{"formula": "clean Cu(111) vs. SiOCH modelled as methylated a-SiO2 with 2.8 Si-CH3/nm² and 1.4 OH/nm²", "case": "initial uptake of TiI4 with no inhibitor, precursor pressure of 10 Pa", "xc": "transition-state theory on rev-vdW-DF2//r²SCAN+rVV10 (no better than guessing on published processes)", "remark": "this method missed its lab check on sticking probabilities; first steps on ideal surfaces, not a film's selectivity; one patch of a glass that a learned potential made; the slab may have a lower form; this approach missed its lab check on selectivity; uptake on Cu(111) may be too high", "log10(R_Cu(111)/R_SiOCH) for uptake at 250 °C": 4.2, "log10(R_Cu(111)/R_SiOCH) for uptake at 400 °C": 3.9}